DFT results

| Crystal | Symmetry | System | Method | Remark | Formation enthalpy [eV] |
|---|---|---|---|---|---|
| Na₂TiF₆ | P3̄1m | neutral titanium antisite on the sodium site, relative to the pure elements, supercell of 27 atoms | optB86b-vdW | doubtful: it includes the strain energy of another functional's geometry | 1.11 |
| AgRhF₄ | C2/c | neutral silver vacancy, relative to the pure elements, supercell of 24 atoms | r2SCAN | - | 1.13 |
| Ti₆AuAs₂ | P31m | neutral interstitial carbon, relative to the pure elements, supercell of 27 atoms | r2SCAN-L | doubtful: it includes the strain energy of another functional's geometry | 0.76 |
| Fr₂HgF₆ | Fm3̄m | neutral francium vacancy, relative to the pure elements, supercell of 36 atoms | HSE06 | doubtful: it includes the strain energy of another functional's geometry | 6.24 |
| MgAu₆Ag | P6̄m2 | neutral interstitial hydrogen, relative to the pure elements, supercell of 24 atoms | HSE06 | doubtful: it includes the strain energy of another functional's geometry | 0.95 |
| Cr5S8 | C2/m | neutral N interstitial, 26-atom cell, Cr-rich | PBEsol | not the ground state | 1.96 |
| Ca2IrSn8 | P4/mmm | neutral Ca-on-Sn antisite (site 3 of 3), 33-atom cell, from the pure elements | LDA | doubtful: it includes the strain energy of another functional's geometry | -1.02 |
| Cd₄SSe₃ | Amm2 | neutral cadmium vacancy (next to 4 Se), relative to the pure elements, supercell of 32 atoms | LDA | doubtful: it includes the strain energy of another functional's geometry | 3.53 |
| KAgHfF₆ | P312 | neutral interstitial helium, relative to the pure elements, supercell of 27 atoms | HSE06 | doubtful: it includes the strain energy of another functional's geometry | 0.11 |
| LiSr4Fe3O12 | Im-3m | neutral O interstitial, 40-atom cell, from the pure elements | HSE06 | doubtful: it includes the strain energy of another functional's geometry | -0.02 |
| SnGe11 | Pm | neutral Ge vacancy (site 2 of 11), 24-atom cell, Sn-rich | r2SCAN | doubtful: a label or description may not fit the structure that was computed | 1.79 |
| Pd₃NiS₄ | P4₂/m | neutral sulfur vacancy, relative to the pure elements, supercell of 32 atoms | optPBE-vdW | doubtful: it includes the strain energy of another functional's geometry | 2.72 |